Cs<sub>2</sub>KAlSb<sub>2</sub> (Ibam, #72) was studied in r2SCAN+rVV10 shifted to the HSE06 gap, where its long-wavelength refractive index equals 2.62, its optical dielectric constant equals 6.86, its n(589 nm) equals 3.31, its static electronic birefringence equals 0.143, its birefringence at 589 nm equals 0.168 and its E<sub>onset</sub> (direct absorption, α = 1/μm) equals 1.96 eV.
Within r2SCAN+rVV10 shifted to the HSE06 gap, C<sub>17</sub>H<sub>19</sub>Co (P2<sub>1</sub>, #4) is found to have a long-wavelength refractive index of 1.84, an optical dielectric constant of 3.37, a n(589 nm) of 1.90, a static electronic birefringence of 0.105, a birefringence at 589 nm of 0.134 and an Abbe number (ν<sub>d</sub>) of 18.